Crystal	Space group	Functional	Calculated Eg [eV]
ordered Mg0.5Hg0.5Se	R3m	DFT (PBEsol)	0.21